{"formula": "α-cristobalite SiO2(101) with 4.9 single silanols per nm²", "case": "etch step (*NH)2(*O)SiF + H(g) → (*NH)(*O)SiHF + *NH• (H• breaking the Si-N back bond, from the Si side; NH in place of two of the site's O neighbours), 1.63 nm² cell", "xc": "ωB97M-V//r2SCAN+rVV10", "remark": "not checked against measurements", "adsorption energy before reaction (negative if bound) [eV]": 0.03}
{"formula": "one Mg atom on free-standing monolayer 1T-TiS2 with one S vacancy in the upper face", "case": "where it lands from below", "xc": "r2SCAN+rVV10", "remark": "the spin state depends on the k-mesh", "Hirshfeld moment of Mg [μB]": 0.00, "net spin moment [μB]": 3.47}
{"formula": "β-gallium oxide", "case": "point defect N_i, charge 0, spin 1/2, about C1 symmetry, nucleus: O with 1 N at 1.32 Å and 1 Ga at 1.90 Å, 1.32 Å from the atom with the most spin", "xc": "r2SCAN on HSE06 geometries", "net spin on the atom (in its Voronoi cell) [electrons]": 0.242}
{"formula": "Cr(CO)6 on OH/H-terminated Si(100)-(2×1), one of each per dimer, with the OH groups all on one side of the dimer row", "case": "associative (non-dissociative) adsorption at 0.85 nm⁻²", "xc": "RPBE-D3//r2SCAN+rVV10", "remark": "not checked against measurements; the clean slab may have lower forms", "adsorption energy (negative if bound) [eV]": -0.45}
{"formula": "gas-phase reaction IrCl3 + NH3 → IrCl2(NH2) + HCl", "xc": "transition-state theory on r2SCAN-D4//PBE0-D3(BJ)", "remark": "not checked against measurements; the products need a change of spin; the barrier from the reactants' complex may be much higher", "log10 of the rate per molecule in s⁻¹ under 100 Pa of the co-reactant (200 °C)": 2.1, "log10 of the rate per molecule in s⁻¹ under 100 Pa of the co-reactant (300 °C)": 2.2, "log10 of the rate per molecule in s⁻¹ under 100 Pa of the co-reactant (400 °C)": 2.4}
{"formula": "monoclinic hafnium oxide", "sg": "P21/c", "case": "point defect Nb_Hf, total magnetic moment 1 μB for q = 0 and 2 μB for q = -1", "xc": "HISS", "mass-weighted displacement ΔQ between the charge states (0/-1) [amu^½ Å]": 1.47, "largest displacement of an atom between the charge states (0/-1) [Å]": 0.11}
{"formula": "HF* → F* + H* on F-precovered Rh(111) (13.9 F atoms/nm²)", "case": "in-plane cell area 1.01 nm²", "xc": "RPBE//rev-vdW-DF2", "remark": "an adsorbed atom has sunk below the surface; the products may have a lower form, or attract", "reverse activation barrier from the separately adsorbed products [eV]": 0.00}
{"formula": "amorphous multicomponent oxide with In, Ga and Zn cations in a mole ratio of 2:3:1", "case": "Ga atom (with a share of the trapped electrons; neighbours O at 1.86, 1.90 and 1.96 Å; nearest metal In at 2.72 Å; 3.88 Å from the defect) at interstitial H (charge -1; as a hydroxyl; nearest metals Zn at 2.4 Å, In at 2.5 Å, In at 2.5 Å, In at 2.6 Å and In at 2.9 Å)", "xc": "r2SCAN meta-GGA", "remark": "such values missed their lab check; a learned potential made the glass; metals trap two of the electrons, and in HSE06 such forms are almost never as stable as charge +1; includes a lasting rearrangement of the glass", "quadrupole coupling C_Q of ⁷¹Ga [MHz]": -15.7, "field-gradient asymmetry η": 0.79}
{"formula": "bare (0001) face of ruthenium", "case": "reaction [C2H3O2]* + HfCl4 → Cl* + [C2H3O2]HfCl3* at a full inhibitor layer of acetic acid (bound by AcOH → C2H3O2* + ½ H2; 7.6 per nm²), less one molecule per cell,, cell footprint 1.57 nm², gas pressure set to 10 Pa", "xc": "transition-state theory on optB88-vdW//r2SCAN+rVV10", "remark": "not checked against measurements; a higher saddle may lie on the way; the product can fall back, so it assumes a further step that takes 1 s; with estimated vibrations", "log10 of the net rate per site in s⁻¹, ignoring competing reactions (150 °C)": 4.0, "log10 of the net rate per site in s⁻¹, ignoring competing reactions (250 °C)": 1.2, "log10 of the net rate per site in s⁻¹, ignoring competing reactions (350 °C)": -1.1}
{"formula": "single gas-phase pair of neutral Na and Xe atoms", "case": "pair energy minus the sum of the isolated-atom energies, lowest state found", "xc": "scalar-relativistic MP2", "remark": "not checked against measurements; the basis may hold a barely bound electron too tightly", "interaction energy (0.35 Å apart) [eV]": 3000.9}
{"formula": "adsorbate-free W (110) facet", "case": "surface W atom (bonded to 10 W, and to Cl and Mo of the adsorbate; level with the adsorbate-free surface's top heavy atom; one of 2 alike) beside reacted MoO2Cl2 (split into ClMoO2 (on W) and Cl (on W)), coverage = 0.88/nm2", "xc": "r2SCAN on r2SCAN+rVV10 geometries", "remark": "other products may be lower", "Bader charge of W (ground state) [e]": 0.12, "Bader charge of W (with the core hole, counting its charge) [e]": -0.47, "range of the initial-state W 4f7/2 shifts over the like atoms (highest less lowest) [eV]": 0.29}
{"formula": "2H-aluminum nitride", "case": "point defect C_Al, neutral, off-center C, 1 unpaired electron, defect concentration 1×10²⁰ cm⁻³, directionally averaged", "xc": "HSE06 (partly with r2SCAN force constants) + T-matrix and Boltzmann transport", "remark": "the same calculation in r2SCAN missed its lab check; leaves out scattering by the defect's spin or reorientation", "lattice thermal conductivity at 300 K (with only the defect's mass change) [W/(m K)]": 297, "lattice thermal conductivity at 300 K (with only the defect's force-constant change) [W/(m K)]": 185}
{"formula": "sinoite (disilicon dinitride oxide)", "case": "point defect H_i, ground-state configuration along the migration path", "xc": "r2SCAN meta-GGA", "remark": "a rival form or path lies close; not checked against measurements", "lowest principal value of the elastic dipole (positive if it expands the crystal) (charge -1, Fermi level at the valence band top) [eV]": 0.6, "middle principal value of the elastic dipole (positive if it expands the crystal) (charge -1, Fermi level at the valence band top) [eV]": 4.7, "highest principal value of the elastic dipole (positive if it expands the crystal) (charge -1, Fermi level at the valence band top) [eV]": 11.7}
{"formula": "zinc-blende AlAs", "sg": "F-43m", "case": "Pd on Al's site", "xc": "r2SCAN meta-GGA", "remark": "this charge state isn't settled", "Bader charge of the Pd atom (defect charge +1) [e]": -0.05, "Bader charge of the Pd atom (defect charge 0) [e]": -0.07, "Bader charge of the Pd atom (defect charge -1) [e]": -0.08}
{"formula": "a-InGaZnO4 model prepared by cooling at 270 K/ps", "case": "Ga atom (bonded to 4 O; 3.52 Å from the defect) at interstitial H (charge -1; as H on metal; nearest metals In at 1.8 Å, In at 2.8 Å, Zn at 3.1 Å, Ga at 3.1 Å and Zn at 3.3 Å)", "xc": "LAK on r2SCAN geometries", "remark": "such values missed their lab check; a learned potential made the glass; usually not the lowest form at this charge; the sign means little, as η is near 1", "quadrupole coupling C_Q of ⁷¹Ga [MHz]": 15.6}
{"formula": "gadolinium-doped wurtzite GaN (25% of cation sites)", "case": "stress-free, one Ga36Gd12N48 SQS, homogeneous ferroelectric reversal along the path through the layered-hexagonal nonpolar reference", "xc": "r2SCAN+rVV10", "remark": "this method missed its lab check; real films switch at far lower fields", "intrinsic coercive field from the path's steepest slope (forward) [MV/cm]": 28.8, "intrinsic coercive field from the path's steepest slope (backward) [MV/cm]": 26.8}
{"formula": "2H-WSe2", "sg": "P63/mmc", "case": "O on Se's site next to a vacancy of W, 2H polytype, at the measured lattice, charge 0, Cs symmetry, local vibrational mode: the 3rd highest of 4", "xc": "r2SCAN meta-GGA", "remark": "the ground state's spin is unsure; may lie within the host's longitudinal optical band", "harmonic wavenumber [cm-1]": 323}
{"formula": "Ir grown pseudomorphically on Ag(100)", "xc": "rev-vdW-DF2", "remark": "the same calculation in r2SCAN+rVV10 missed its lab check on wetting", "energy per atom to add monolayer 1 from the unstrained bulk metal (negative if it wets) [eV]": 2.02, "energy per atom to add monolayer 2 from the unstrained bulk metal [eV]": -0.35, "energy per atom to add monolayer 3 from the unstrained bulk metal [eV]": 0.24, "change in surface energy from the first monolayer, against the bulk metal [J/m²]": 3.84, "binding energy per atom of the first monolayer against free atoms (positive if bound) [eV]": 5.69, "energy per atom to bury the first monolayer under the substrate's top layer [eV]": -0.71}
{"formula": "gas-phase dissociative ionization e⁻ + BEt3 → BEt2⁺ + C2H5 + 2 e⁻", "xc": "ωB97M-V//ωB97X-D3(BJ)", "remark": "not checked against measurements", "thermochemical threshold energy at 0 K [eV]": 10.06}
{"formula": "Ce-doped polar orthorhombic ZrO2 (Pca2₁) with Ce on 25% of cation sites", "case": "no applied stress, one SQS realization with cell contents Zr24Ce8O64", "xc": "r2SCAN+rVV10", "remark": "the polar phase is strongly distorted", "mean Born effective charge of Ce [e]": 5.56, "mean Born effective charge of Zr [e]": 5.50, "mean Born effective charge of O [e]": -2.76}
{"formula": "the reactant complex of the gas-phase ligand exchange IrCp(CO)2 + AlH3 → IrH(CO)2 + AlH2Cp", "case": "singlet", "xc": "r2SCAN-D4//ωB97X-D3(BJ)", "remark": "not checked against measurements", "enthalpy at 298 K relative to the separated reactants [kJ/mol]": -80.3}
{"formula": "rupture of the silicon–oxygen bond of the low-k organosilicate model compound Si(CH3)2F-OSiH3 by the combined action of HF and H3O⁺ in an aqueous medium", "case": "3 additional explicit water molecules, 1 M preassociated etchant, direct pathway without adduct formation", "xc": "PBE0-D3(BJ)/SMD//B3LYP-D4", "remark": "this method missed its lab check; a lower path may exist", "Gibbs energy barrier at 25 °C (largest rise from the reactants or any minimum reached first) [kJ/mol]": 92.4, "log10 of the Eyring rate per bond in s⁻¹ (25 °C, 1 mol/L of preassociated etchant)": -3.4}
{"formula": "interstitial H near the interface of nitrided SiO2 on the polar faces of 4H-SiC", "case": "2.1 Å into the 4H-SiC from interface 2, the C face, (000-1), of 4H-SiC against nitrided SiO2, bonded to 1 C at charge +1, bonded to 1 C at charge -1", "xc": "HISS", "remark": "one site in one model; shallow levels aren't counted", "stable charge with the Fermi level at the VBM of 4H-SiC [e]": 1, "stable charge with the Fermi level at the CBM of 4H-SiC [e]": -1}
{"formula": "gas-phase proton-transfer reaction SiCl4 + HN(CH3)2 → SiCl3N(CH3)2 + HCl", "xc": "ωB97M-V//ωB97X-D3(BJ)", "reaction enthalpy at 298 K [kJ/mol]": 7.8, "Gibbs energy of reaction at 100 °C and 1 bar [kJ/mol]": 8.8, "Gibbs energy of reaction at 200 °C and 1 bar [kJ/mol]": 9.5, "Gibbs energy of reaction at 300 °C and 1 bar [kJ/mol]": 10.0, "Gibbs energy of reaction at 400 °C and 1 bar [kJ/mol]": 10.5}
{"formula": "LuNi4B", "sg": "P6/mmm", "xc": "r2SCAN meta-GGA", "lattice constant a [Å]": 4.8844, "lattice constant c [Å]": 6.8639, "measured": "a = 4.934, c = 6.918 Å (298 K)"}
{"formula": "SrAu2Si2 (strontium gold silicide)", "sg": "I4/mmm", "case": "r²SCAN geometry", "xc": "LAK + Boltzmann transport with a constant mean free path", "remark": "the same calculation in r2SCAN missed its lab check", "apparent carrier density from the size of the mean Hall coefficient at 295 K [×10²² cm⁻³]": 34.3, "Hall mobility at 295 K per nm of mean free path [cm²/(V s)]": 0.126}
{"formula": "tetragonal polymorph of HfO2 (P42/nmc) with silicon replacing 6.25% of the host cations", "case": "Hf30Si2O64 SQS supercell, one configuration, matched to the polar phase's (001) plane at +2% biaxial strain, own lowest-energy orientation", "xc": "DFT-LDA", "remark": "not checked against measurements; the tetragonal cell is distorted, and is tetragonal only on average", "shortest edge of the pseudocubic cell [Å]": 4.951, "middle edge of the pseudocubic cell [Å]": 5.047, "longest edge of the pseudocubic cell [Å]": 5.311}
{"formula": "single gas-phase pair of neutral N and Ir atoms", "case": "pair energy minus the sum of the isolated-atom energies, lowest state found", "xc": "scalar-relativistic MP2", "remark": "not checked against measurements; lacks spin-orbit coupling, which matters here", "interaction energy (0.8 Å apart) [eV]": 133.3, "interaction energy (0.9 Å apart) [eV]": 72.29, "interaction energy (1 Å apart) [eV]": 37.55, "interaction energy (1.1 Å apart) [eV]": 17.24, "interaction energy (1.2 Å apart) [eV]": 5.230}
{"formula": "the gas-phase dissociative ionization e⁻ + FeI2(CO)3 → FeI(CO)3 + I⁺ + 2 e⁻", "xc": "ωB97M-V//ωB97X-D3(BJ)", "remark": "not checked against measurements; includes a large, rough spin-orbit shift; a ground state's spin is unsure", "thermochemical threshold energy at 0 K [eV]": 11.94}
{"formula": "gaseous GaMe2(SMe)⁺", "case": "doublet, cation of: (methanethiolato)dimethylgallium", "xc": "ωB97X-D3(BJ)", "Ga-C distance (center to ligand) [Å]": 1.925, "Ga-S distance [Å]": 2.471, "C-Ga-C angle [degrees]": 149, "smallest C-Ga-S angle [degrees]": 103, "largest C-Ga-S angle [degrees]": 108}
{"formula": "bare TiN(100)", "case": "Mo atom (bonded to 5 Cl, and to N of the surface) of intact adsorbed MoCl5, coverage 0.86 per nm²", "xc": "PBEsol ΔSCF on r2SCAN+rVV10 geometries", "remark": "its lab check passed, but had no case like this; may be in another magnetic state; its calibration, in a metal, may not carry over; less sure for a transition metal in a compound", "core-level Mo 3d5/2 binding energy (from the Fermi level, calibrated to one measured line) [eV]": 228.34}
{"formula": "the reaction CH3C(C)CH2* → CH2CC* + CH3* on Mo/N-terminated β-Mo2N(001)", "xc": "RPBE//rev-vdW-DF2", "activation barrier from the adsorbed reactant [eV]": 1.09}